DFT results

| Formula | Functional | Remark | Distance to the nearest Ru atom (at the easiest hop's saddle) [Å] | Height above the clean surface's outermost atom (at the easiest hop's saddle) [Å] | Bader charge (at the easiest hop's saddle) [e] | Magnitude of its Hirshfeld spin moment (at the easiest hop's saddle) [μB] |
|---|---|---|---|---|---|---|
| isolated Mo adatom on Ru(0001) with 25% Ga in the top layer | GGA-PBEsol | the added element's arrangement is assumed | 2.18 | 1.43 | 0.40 | 0.00 |